DFT results

| Formula | Space group | System | Theory | Remark | Result |
|---|---|---|---|---|---|
| the gas-phase ion-pair formation e⁻ + guan → (CH3)2CHNCNCH(CH3)2⁻ + NMe2⁺ (rearranged) + e⁻ | - | parent molecule: the neutral radical of the N,N'-diisopropyl-2-dimethylamidoguanidinato ligand | r²SCAN-D4//ωB97X-D3(BJ) | not checked against measurements | minimum energy thermochemically required for the reaction at 0 K 6.94 eV |
| sigma-9 (114)[1-10] symmetric tilt grain boundary in bcc Mo containing Hf | - | substituting for Mo 2.1 Å from the boundary plane, one solute atom per 0.84 nm² | DFT (r2SCAN) | this method missed its lab check | E_seg relative to a substitutional site in bulk Mo (negative if bound) -0.04 eV |
| Ag on Zr's site in amorphous Ru50Zr50 | - | mean over sites | DFT (r2SCAN) | not checked against measurements; a learned potential made the glass; some hops end in hardly any well; only 1 site gave a value; sites were chosen for an easy hop of the host's atom | activation barrier for a jump into an adjacent vacant Zr site 0.32 eV |
| unsupported (110) slab of rutile TiO2 (space group P42/mnm) containing 6 cation layers | - | 2×1 cell, bare, doped with 2 N for O and 1 O vacancy per 38 Å² cell, dopants in the outermost cation layer | LDA on r²SCAN+rVV10 geometries | not checked against measurements | nitrogen incorporation energy with uptake of NH3 and release of H2O 2.377 eV per N; change in E_vac(dopant side) − E_vac(far side) due to doping -0.71 eV |
| clean Si(111)-2×2 with adatoms | - | reaction SiH2Br2(g) → SiH2Br* + Br* (dissociative adsorption; SiH2Br goes to the Si rest atom and Br to the Si adatom) at an adatom and the nearest rest atom (bare Si and bare Si), 1.54 nm² cell | r²SCAN+rVV10 | not checked against measurements | reactant adsorption energy (negative if bound) -0.47 eV; reaction energy from separated reactants to product -2.26 eV |
| dissociation of adsorbed CoH(PF3)4 into adsorbed CoH(PF3)3 and PF3 on Si-terminated CoSi2(111) with 8.1 preadsorbed H atoms per nm² | - | 1.49 nm² cell | RPBE//rev-vdW-DF2 | the layer has a lower arrangement that the search missed; only an estimate, as no saddle converged | saddle-point energy with respect to the gaseous reactant 2.48 eV; difference in gas-referenced transition-state energy between the covered and clean surfaces (covered − clean) 0.40 eV |
| bulk BP (F-43m) in which Sn substitutes for 3.12% of the B (N_Sn = 1.3×10²¹ cm⁻³) | - | periodic array of neutral dopants, at the undoped r2SCAN lattice, no spin-orbit coupling | HSE06 on r²SCAN geometries | not checked against measurements | Fermi level referenced to the CBM in the charged, jellium-compensated undoped cell with as many conduction electrons 0.312 eV |
| wurtzite InN | P63mc | La on In's site, neutral, 1e20 defects/cm³ | HSE06 (partly with r²SCAN force constants) + T-matrix and Boltzmann transport | the same calculation in r2SCAN missed its lab check | average phonon-defect relaxation rate 1/τ at 0.5 THz, mass mismatch only 0.00080 ns⁻¹; average phonon-defect relaxation rate 1/τ at 1 THz, mass mismatch only 0.014 ns⁻¹; average phonon-defect relaxation rate 1/τ at 1.5 THz, mass mismatch only 0.082 ns⁻¹; average phonon-defect relaxation rate 1/τ at 2 THz, mass mismatch only 0.35 ns⁻¹; average phonon-defect relaxation rate 1/τ at 3 THz, mass mismatch only 4.1 ns⁻¹; average phonon-defect relaxation rate 1/τ at 4 THz, mass mismatch only 3.7 ns⁻¹ |
| In-Ga-O in the amorphous phase (In:Ga at. ratio 1:2) | - | O atom (neighbours Ga at 1.84 Å (which has 5 O), Ga at 1.90 Å (5 O), In at 2.12 Å (6 O)), defect-free, quenched sample 4, 1 eV broadening, energy scale calibrated to ZnO's measured peak | r²SCAN with a full core hole | not checked against measurements; a learned potential made the glass | σ_peak (O K-edge absorption, 1st of 2 peaks) 0.95 Mb; σ_abs at O K-edge peak 2 of 2 0.83 Mb |
| wurtzite AlN | - | Ca–Ca complex (Ca_Al–Ca_Al), charge -1, spin 1/2, about Cs symmetry, nucleus: Ca with 4 N at 2.18 to 2.24 Å, part of the defect, 2.21 Å from the atom with the most spin | r²SCAN on HSE06 geometries | the isotropic part lacks core polarization | isotropic hyperfine coupling constant a_iso of ⁴³Ca -5.79 MHz; anisotropic ⁴³Ca hyperfine constant b (A∥ = a + 2b) -6.66 MHz |
| ligand redistribution HfH2F2(g) + AlH3(g) → HfH3F(g) + AlH2F(g) | - | - | collision-limit rate theory on ωB97M-V//ωB97X-D3(BJ) | not checked against measurements; no saddle was found, and the real rate may be far lower; the pair may be trapped as a complex | upper-bound log₁₀[k_∞(100 °C)/(cm³ molec⁻¹ s⁻¹)] -16.6; upper-bound log₁₀[k_∞(200 °C)/(cm³ molec⁻¹ s⁻¹)] -14.9; upper-bound log₁₀[k_∞(300 °C)/(cm³ molec⁻¹ s⁻¹)] -13.9; upper-bound log₁₀[k_∞(400 °C)/(cm³ molec⁻¹ s⁻¹)] -13.1 |
| α-cristobalite SiO2(101) with single silanols (one OH per surface Si) at 4.9 per nm² | - | reaction O-Zr(NMe2)3* + O → O-Zr(NMe2)2(NMeCH2)* + OH (hydrogen abstraction by a radical; following O-H* + Zr(NMe2)4 → O-Zr(NMe2)3* + HNMe2; the grafted Zr is bonded to one O and one OH of the surface), 1.63 nm² cell | rev-vdW-DF2//r²SCAN+rVV10 | not checked against measurements; other bonds change too; the starting surface has a lower form | E(separated products) − E(separated reactants) -1.30 eV |
| the reaction Zr(N(CH3)2)3(Cp)* → Zr(cyclo[CCHCHCHCH])(N(CH3)2)3* + H* on Al-terminated D023-ZrAl3(110) | - | - | rev-vdW-DF2 | - | C–H distance in the transition state, breaking bond 1.31 Å; absolute value of the transition-state imaginary frequency, frozen slab 638 cm^-1; net QTAIM charge on the adsorbate in the transition state -0.98 e; ZPE difference between transition state and initial state -0.21 eV |
| interstitial boron at the (211) twin boundary in C11b WSi2 | - | one solute atom per 0.85 nm² | DFT (r2SCAN) | not checked against measurements | FS segregation energy of the solute from an interstitial site in bulk WSi2, minimum-energy site on either fracture surface (negative = bound) -2.76 eV |
| GaP (F-43m) with Ge on 6.25% of the Ga sites (1.5×10²¹ cm⁻³) | - | periodic array of neutral dopants, at the undoped r2SCAN lattice, no spin-orbit coupling | DFT (r2SCAN) | not checked against measurements | shift of the valence band maximum on doping, referenced to the host atomic cores -0.068 eV; fraction of spectral weight preserved at the valence band edge 99 %; VBM weight on Ge 1.0 %; conduction-band shift ΔE_c relative to the undoped crystal, aligned at the host cores -0.178 eV; unfolded weight at the conduction band edge E_c 80 %; percentage contribution of germanium to the conduction band minimum (CBM) 14 % |
| atomic O on Cp-precovered Ir(211) (1.6 Cp/nm²) | - | 1.82 nm² cell | rev-vdW-DF2 | this method missed its lab check on clean surfaces | ΔE_form (ref. H2O(g) and H2(g)) -0.18 eV |
| cleavage of the SiH-Si backbond by OH⁻ in water at a corner of the H-capped Si10 cage model of Si(111) | - | 3 further explicit waters, etchant at 1 mol/L, associative path | PBE0-D3(BJ)/SMD//B3LYP-D4 | this method missed its lab check | Gibbs free energy of activation ΔG‡ at 25 °C for the greatest climb from the reactants or any previously reached minimum 60.0 kJ/mol; log10 of the reaction rate per bond in 1/s from the Eyring equation at 25 °C with 1 M etchant 2.3 |
| gas-phase reaction V(SiMe3)Cl3 → VCl3 + SiMe3 | - | - | ωB97M-V//PBE0-D3(BJ) | not checked against measurements | ΔG (700 K, 1 bar) 34 kJ/mol |
| TiAl | P4/mmm | freestanding 0.93-nm-diameter nanowire oriented along the [110] direction, indices of the four-atom cell, 12 atoms per repeat, as Al6Ti6 | DFT (r2SCAN) | a lower magnetic state may have been missed; magnetic here, unlike the bulk, perhaps spuriously | density of states at the Fermi level 0.394 states/(eV atom) |
| an extra Sn atom in amorphous SiOCN with 11% H | - | mean over cells' lowest sites | r²SCAN+rVV10 on r²SCAN geometries | not checked against measurements; the glass is a bond-switching model | (+2/+1) double donor level above the valence band 1.34 eV; (+1/0) donor level above the valence band 1.35 eV |
| clean GaAs(111)A-(2×2) surface | - | neutral Te atom on As's site, 1.66 nm² cell | HSE06-D3(BJ)//r²SCAN+rVV10 | r2SCAN+rVV10 missed its lab check; may include the trapping of the dopant's carrier | ΔE_seg(6→2, 4-fold site), negative = favourable -0.29 eV; E_seg(L6→L2, threefold), negative for favourable segregation -0.47 eV; ΔE_seg (L6 → L4), <0 favourable -0.20 eV |
| amorphous In-Ga-Zn oxide (In:Ga:Zn = 4:1:1) | - | O atom (bonded to 2 In, 1 Ga and 1 Zn; 3.85 Å from the defect) at interstitial H (charge +1; as a hydroxyl; nearest metals In at 2.5 Å, In at 2.6 Å, In at 2.6 Å, In at 2.7 Å and Ga at 2.8 Å) | HSE06 on r²SCAN geometries | such values missed their lab check; a learned potential made the glass | nuclear quadrupole coupling constant C_Q of ¹⁷O -3.52 MHz |
| W(CO)6 on a fluorinated β-Ga2O3(010) slab with 2.9 terminal and 8.7 bridging F per square nanometre | - | coverage 0.73 per nm², intact | ωB97M-V//r²SCAN+rVV10 | not checked against measurements; the surface is metastable, as it has a lower form | binding energy to the surface (negative if bound) -1.10 eV |
| loss of one H atom from adsorbed CH3 to the surface, forming CH2* and H*, on Si-terminated Mo5Si3(110) | - | - | harmonic transition-state theory on r²SCAN+rVV10//rev-vdW-DF2 | the same calculation in rev-vdW-DF2 missed its lab check on barriers; the barrier may be too low, as DFT didn't follow the whole path | log10 of the rate constant of the forward reaction in s⁻¹ at 200 °C 3.8; log10 of the rate constant of the forward reaction in s⁻¹ at 300 °C 5.4; log10 of the rate constant of the forward reaction in s⁻¹ at 400 °C 6.6; log₁₀(k_−1/s⁻¹), reverse step, per site with θ = 1 for each reacting adsorbate, T = 300 °C 4.2 |
| ligand redistribution HfH2Cl2(g) + SiH4(g) → HfH3Cl(g) + SiH3Cl(g) | - | - | transition-state theory with Eckart tunneling on r²SCAN-D4//ωB97X-D3(BJ) | not checked against measurements | log10 of the bimolecular rate constant in cm³/(molecule·s) at 100 °C (high-pressure limit) -28.5; log10 of the bimolecular rate constant in cm³/(molecule·s) at 200 °C (high-pressure limit) -25.1; log10 of the bimolecular rate constant in cm³/(molecule·s) at 300 °C (high-pressure limit) -23.0; log10 of the bimolecular rate constant in cm³/(molecule·s) at 400 °C (high-pressure limit) -21.6 |
| one Cl atom on free-standing monolayer 1H-MoS2 with one S vacancy in the upper face | - | - | RPBE-D3(0) on r²SCAN+rVV10 geometries | r2SCAN+rVV10 missed the one such barrier measured; bonds of the sheet break open; new bonds form within the sheet; the guest pulls one of the sheet's atoms from its place; the atom probably desorbs more easily than it passes; partly strain, at r2SCAN+rVV10's lattice constant | penetration barrier from the landing site, approaching from above 6.47 eV; bottom-to-top penetration barrier from the landing site 4.58 eV |
| gas-phase reaction Nb(CH3)3Cl2 + CH3OH → Nb(CH3O)(CH3)3Cl + HCl | - | - | ωB97M-V//ωB97X-D3(BJ) | this method missed its lab check on activation energies | H(TS) − H(separated reactants) at 298 K on the singlet (S = 0) surface 16.5 kJ/mol |
| Ru(0001) with one hcp-bound O atom per four top-layer Ru atoms (2×2 periodicity) | - | O atom (bonded to C and Hf, and to Ru of the surface) of intact adsorbed Hf(MeCp)2Me(OMe), coverage 0.57 per nm² | r²SCAN+rVV10 | at best metastable, as a reacted form is lower | d_O-C 1.41 Å; d_O-Hf 2.24 Å; interatomic distance of the O-Ru bond (adsorbate to substrate) 2.21 Å; height z (z = 0 at the top heavy atom of the adsorbate-free surface) 1.3 Å |
| hydroxylated α-Al2O3(0001), with 15.3 bridging OH per nm² | - | C atom (in a molecule with no bond to the surface; bonded to 3 H and O) of intact adsorbed SiMe3(OMe), coverage 0.73 per nm² | HSE06 ΔSCF on r²SCAN+rVV10 geometries | its lab check passed, but had no case like this | C 1s binding energy (referenced to the vacuum level of the adsorbate-free surface, calibrated to one measured line) 291.19 eV |
| rhombohedral perovskite LaAlO3 | - | Sr–Hf complex (Sr_La–Hf_Al), in its lowest form at each charge | hybrid DFT (HSE06) | rough, as the host's stress is far from linear; the supercell may bias an open shell's anisotropy; not checked against measurements | hydrostatic strain-induced shift in formation energy for charge state q = +2 at ΔV/V = -1.5%, with E_F at the valence band maximum 335 meV; hydrostatic strain-induced shift in formation energy for charge state q = +2 at ΔV/V = +1.5%, with E_F at the valence band maximum -326 meV; strain-induced shift in formation energy under +2% in-plane biaxial strain on (001), q = +2, E_F = E_VBM -616 meV; change in defect formation energy at +1% strain under uniaxial stress along [100] for charge state +2, most favorable orientation, Fermi level at the VBM -43 meV |
| elementary step SiH3N(CH3)2* → N(CH3)2* + SiH3* on the Si-terminated C54-TiSi2(111) slab bearing 4.4 CH3CH(CH3)O species per nm² | - | 1.36 nm² cell | harmonic transition-state theory on RPBE//rev-vdW-DF2 | the layer has a lower arrangement that the search missed; the surface itself rearranges; counts from the reactant's rearranged layer; the top may be too high, as its layer is in a higher form than the reactant's; the search may have missed a lower arrangement of the layer; may be too fast, as any rise to the separated fragments isn't counted | common logarithm of the reaction probability per surface collision from the gas phase at 300 °C, layer blocking not included -44.5 |
| SiH3SiHSiH3 adsorbed on Si-terminated TaSi2(10-12) precovered with 7.9 CH3 per nm² | - | 1.53 nm² cell | rev-vdW-DF2 | the surface itself rearranges; the layer rearranges into a higher form than its reference, and a lower one may exist; an adsorbed state may be short-lived; the layer has a lower arrangement that the search missed | shortest Si_ads–Si_surf distance 2.38 Å; shortest Si-Ta distance (adsorbate Si, surface Ta) 2.62 Å; shortest H-Ta distance (adsorbate H, surface Ta) 1.85 Å; longest silicon-hydrogen bond length in the adsorbate 1.86 Å; Si-Si bond length of the adsorbed species 2.35 Å |